DFT results

At the r²SCAN level, F at an interstitial site in ferroelectric LiTaO3 shows a distance between F and its nearest neighbor Li in the -1 charge state of 1.81 Å.